DFT (r2SCAN) gives V2MnIr in No. 216 a sunlight absorbed by an opaque piece of 40 %, a daylight through a 10 nm film of 10 % and a mean interband ε2 from 800 to 2500 nm of 39.
r2SCAN+rVV10 predicts that CsTlSb in No. 2 has a sunlight absorbed by an opaque piece of 64 %, a daylight through a 10 nm film of 45 %, a width of hyperbolic range of 0.00 eV and a mean interband ε2 from 800 to 2500 nm of 7.2.
DFT (r2SCAN) predicts that Ba2PtGe in No. 11 has a sunlight absorbed by an opaque piece of 57 %, a daylight through a 10 nm film of 37 %, a width of hyperbolic range of 0.00 eV and a mean interband ε2 from 800 to 2500 nm of 16.
DFT (r2SCAN) predicts that RhAsO4 in No. 65 has a sunlight absorbed by an opaque piece of 79 %, a daylight through a 10 nm film of 70 %, a width of hyperbolic range of 0.08 eV and a mean interband ε2 from 800 to 2500 nm of 0.19.
DFT (r2SCAN) predicts that rock-salt GeS in No. 225 has a sunlight absorbed by an opaque piece of 40 %, a daylight through a 10 nm film of 9 % and a mean interband ε2 from 800 to 2500 nm of 20.
r2SCAN+rVV10 gives Ag2HgSnTe4 in I-42m a sunlight absorbed by an opaque piece of 67 %, a daylight through a 10 nm film of 54 %, a width of hyperbolic range of 0.00 eV and a mean interband ε2 from 800 to 2500 nm of 6.7.
DFT (r2SCAN) gives ThAs2 in No. 62 a sunlight absorbed by an opaque piece of 50 %, a daylight through a 10 nm film of 17 %, a width of hyperbolic range of 0.00 eV and a mean interband ε2 from 800 to 2500 nm of 14.
DFT (r2SCAN) gives Sr2PdCuN in No. 123 a sunlight absorbed by an opaque piece of 56 %, a daylight through a 10 nm film of 29 %, a width of hyperbolic range of 0.00 eV and a mean interband ε2 from 800 to 2500 nm of 12.